Calculated properties

gas-phase reaction TiCp(OiPr)3 → TiCp(OiPr)2 + OiPr by a collision-limit estimate on ωB97M-V//PBE0-D3(BJ) (remark: not checked against measurements) => log10 of an upper bound on the high-pressure rate constant in s⁻¹ at 200 °C -17.8, log10 of an upper bound on the high-pressure rate constant in s⁻¹ at 300 °C -11.1, log10 of an upper bound on the high-pressure rate constant in s⁻¹ at 400 °C -6.5
NiAl (space group Pm-3m), under a constant hydrostatic pressure of 4 GPa, in tension along [100], other stresses relaxed, stress and strain counted from the hydrostatic state by DFT (r2SCAN) (remark: past the first instability in r2SCAN) => interatomic distance for the most elongated Ni–Ni neighbor pair under 70% tensile strain 4.828 angstrom
MoCp adsorbed on Si-terminated Mo5Si3(110) by r2SCAN+rVV10//rev-vdW-DF2 (remark: the same calculation in rev-vdW-DF2 missed its lab check) => energy of formation from Mo(s), CH4(g) and H2(g) 4.78 eV
H/Ru(0001) (1 ML, fcc hollow), surface Ru atom (bonded to 2 H and 9 Ru, and to Hf of the adsorbate; level with the adsorbate-free surface's top heavy atom; one of 2 alike) beside intact adsorbed Hf(NMe2)4, at a coverage of 0.99/nm² by PBEsol ΔSCF on r2SCAN+rVV10 geometries (remark: its lab check passed, but had no case like this; partly dissociated, with a bond stretched by over 18%; a bond of the surface opens) => Ru 3d5/2 BE (vs. EF, one-point calibration to experiment) 279.69 eV, ΔBE(Ru 3d5/2) vs. the substrate peak -0.31 eV
P substituting for Co at the coincidence interface of Si-terminated CoSi2(111) with two sheets of graphene, most stable site, one solute atom per 1.10 nm², matched at 3:7 surface cells, rotated by 10.9°, graphene strained by 0.1% and 0.1% by r2SCAN+rVV10 (remark: an idealized interface, with no sites tried inside the graphene) => shortest P-Si distance from the solute 2.38 angstrom, Bader charge of the P solute -1.36 e, Voronoi volume VV of solute P 16.3 Å³
TiRh3 (space group Pm-3m), (110) top surface, current along [001], single crystal with fully diffuse surfaces by r2SCAN + a Boltzmann size-effect model (remark: not checked against measurements; its bulk resistivity comes from a calculation that missed its lab check) => resistivity at 295 K for a film thickness of 5 nm 18.5 micro-ohm cm, resistivity at 295 K for a film thickness of 10 nm 15.3 micro-ohm cm, resistivity at 295 K for a film thickness of 20 nm 13.6 micro-ohm cm
ZrAl (space group Cmcm), Al on Zr's site by RPBE + defect scattering theory (remark: not checked against measurements) => average residual resistivity per at.% over crystal directions, dilute limit 38.0 μΩ cm per at.%
inverse perovskite CInSc3, after r2SCAN structural relaxation by LAK (remark: its Fermi surface is small, so slight doping could change this greatly) => areal ballistic conductance for transport normal to the (001) plane 0.0432 ×10¹⁵ S/m², areal ballistic conductance for transport normal to the (110) plane 0.0391 ×10¹⁵ S/m², areal ballistic conductance for transport normal to the (111) plane 0.0400 ×10¹⁵ S/m²
monoclinic ZrO2 (space group P21/c), interstitial O, charge +1, spin 1/2, about C1 symmetry, nucleus: Zr with 8 O at 2.10 to 2.30 Å, 2.19 Å from the atom with the most spin by DD-PBE0 on HSE06 geometries (remark: this charge is never the stable one; the isotropic part is numerically unsure by about 3 MHz; the isotropic part lacks core polarization) => a_iso(⁹¹Zr) 8.54 MHz
the reaction MoBr3* → MoBr2* + Br* on Si-terminated tetragonal MoSi2(112) by RPBE//rev-vdW-DF2 => intrinsic activation energy of the surface step, from the adsorbed reactant 0.06 eV
cubic indium sesquioxide, V_In-H_i associate, charge -1, spin 1/2, on the In site with 6 O at a mean 2.19 Å, about C1 symmetry, nucleus: O with 3 In at 2.18 to 2.29 Å, with the most spin by hybrid DFT (HSE06) (remark: this charge is never the stable one) => smallest-magnitude principal value of the ¹⁷O hyperfine tensor 80.1 MHz, intermediate-magnitude principal value of the ¹⁷O hyperfine tensor 80.4 MHz, largest-magnitude principal value of the ¹⁷O hyperfine tensor -313 MHz, core-polarization contribution to the ¹⁷O isotropic hyperfine coupling constant 114 MHz
cubic molybdenum (space group Im-3m, #229), surface step with line direction [1-10] on the (110) plane, stepped (3 3 -2) face without reconstruction, monolayer steps, 4.7 Å terrace width, 13-coordinate Mo atom counting bonds up to 3.25 Å by DFT (PBEsol) => displacement u⊥ from the bulk lattice site (normal to the vicinal plane, positive outwards) 0.08 angstrom, average bond length change relative to bulk -0.9 %, centre of the occupied d band (εd − EF) -2.70 eV